First-principles data

compound & case & theory & remark & q for E$_{VBM}$ ≤ E$_F$ ≤ E$_{CBM}$ in a-InGa$_3$Zn$_2$O$_8$ [e] \\
\hline
Sn-on-Ga substitutional defect near the amorphous HfO$_2$/amorphous InGa$_3$Zn$_2$O$_8$ heterointerface & site in the amorphous InGa$_3$Zn$_2$O$_8$ film, 6.3 Å off interface 1, CN = 5 (O) & HISS & one site in one model; shallow levels aren't counted & 1 \\
interstitial zinc near the interface between amorphous Al$_2$O$_3$ and the underlying amorphous InGa$_3$Zn$_2$O$_8$ & 4.8 Å into the amorphous Al2O3 from interface 2, bonded to 4 O at charge +2 & HSE06 & one site in one model; shallow levels aren't counted & 2 \\